Calculated properties

compound  space group  functional  remark  magnetization M [μB per atom]
La₃WSi₆O₁₈  P3, no. 143  DFT-r2SCAN  the magnetic order is undecided  0.11
Ca₂MnPt₂  Immm, no. 71  DFT-r2SCAN  -  0.00
La₂RuIn₈  P4/mmm, no. 123  r2SCAN+rVV10  -  0.00
Ni8GaAs2  Immm  r2SCAN+rVV10  -  0.00
Sc₃MgCd₄  Im3̄m, no. 229  DFT-r2SCAN  -  0.00
Ti₃NiN  Cmcm, no. 63  DFT-r2SCAN  -  0.00
Pa₃Ge  Pm3̄m, no. 221  DFT-r2SCAN  -  0.00
Ag2Al5  R-3m  DFT-r2SCAN  -  0.00
K₃Au₃Tl₂  Cmcm, no. 63  DFT-r2SCAN  -  0.00
W₁₁Al₄  P1̄, no. 2  DFT-r2SCAN  -  0.00
Na₂HgSiTe₄  C2, no. 5  r2SCAN+rVV10  -  0.00
Cu₁₅Al₄Sn  P4/mmm, no. 123  DFT-r2SCAN  -  0.00